Simulation summary

Mg3Se2S [P-3m1] by derived from diffusion Monte Carlo on cohesion (with LDA's fixed nodes) and from the RPA on formation and cohesion (on r2SCAN's orbitals) -> RPA underbinding in the cohesive energy 0.16 eV/atom